Calculated properties

PBEsol run on CdZnGa₄O₈ [F-43m], -3.6% biaxial strain in the (110) plane, other dimensions held finished: conduction-band effective mass = 0.25 m_0
GLLB-SC run on NaBiSn₂O₆ [P4mm], at 3 GPa (remark: doubtful) finished: hole effective mass (harmonic mean over directions) = 2.254 m_0
PET-OMat-S (machine-learned potential) run on WMoS₂Te₂, ultrathin sheet (remark: without LO-TO splitting) finished: maximum zone-center phonon frequency (no LO-TO splitting) = 408 cm-1
r2SCAN run on TiNb₂Mo₅ [Cm] finished: shortest Nb–neighbor distance in the first coordination shell = 2.694 Å, distance from Nb to its farthest first-shell neighbor = 3.260 Å
PBEsol run on CdSn3O4 [P4/mmm] (remark: doubtful: it includes the strain energy of another functional's geometry) finished: formation energy from the elements = -1.01 eV per atom
r2SCAN run on platinum diselenide, ultrathin sheet finished: E_vac − E_CBM = 4.46 eV
r2SCAN+D3(BJ) run on CaZn2As2 [P-3m1] finished: calculated lowest direct band-gap energy E_dir = 0.932 eV
PET-OMAD-S (machine-learned potential) run on K4TiSe4 [P-43m] finished: GH = 9.03 GPa, Hill Young's modulus EH = 22.98 GPa, elastic stiffness constant C11 = 34.04 GPa, elastic stiffness constant C12 = 8.25 GPa, elastic stiffness constant C44 = 7.09 GPa
PBEsol run on Pd₂NiPtGe₄ [Pm] finished: lattice parameter along the a axis = 5.617 Å, lattice constant b = 3.578 Å, lattice parameter c = 6.079 Å, theoretical density = 10.29 g cm⁻³, nearest-neighbor distance averaged over all atoms = 2.438 Å, β (conventional cell) = 90.09 degrees
PBEsol run on Hf₃Ti₂MoN₆ [Pm] finished: formation energy from the elements = -1.70 eV per atom
r2SCAN run on Pb2BiNbO6 [I4/m] finished: formation energy from the elements = -1.83 eV per atom
PBEsol run on W₃GeO₈ [Pmmm] finished: formation energy from the elements = -1.85 eV per atom
PBE+U run on Ti2Mn6AgO13 [R-3] finished: highest spin moment of any atom = 4.080 μ_B
PBE run on CdZnS₂ [P3m1], +1.2% biaxial strain in the (10-10) plane finished: volume = 23.3 Å3/atom
PBEsol run on AuAlS₂ [P-3m1] (remark: doubtful: the gap is so narrow that the bands may be inverted) finished: conduction-band effective mass = 0.32 m_0
LDA run on Au₃Sn [P-6m2], at 7.5 GPa finished: lattice parameter along the a axis = 2.953 Å, lattice parameter c = 9.334 Å, theoretical density = 16.72 g cm⁻³, nearest-neighbor distance averaged over all atoms = 2.861 Å, shortest Sn–neighbor distance in the first coordination shell = 2.948 Å, distance from Sn to its farthest first-shell neighbor = 2.953 Å